{"formula": "V6Bi3Sb", "sg": "R3m", "xc": "SCAN", "remark": "doubtful: it includes the strain energy of another functional's geometry", "E_f [eV per atom]": 0.03}
{"formula": "Ge2Si21Sn", "sg": "Cm", "xc": "PET-OMat-S (machine-learned potential)", "E_f [eV per atom]": 0.04}
{"formula": "MoReS4", "sg": "C2/m", "case": "sheet, 1 layer", "xc": "SevenNet-l3i5 (machine-learned potential)", "remark": "doubtful: it includes the strain energy of another functional's geometry", "E_f [eV per atom]": -0.66}
{"formula": "Cd2PbSeTe2", "sg": "Cm", "xc": "PBEsol", "E_f [eV per atom]": -0.37}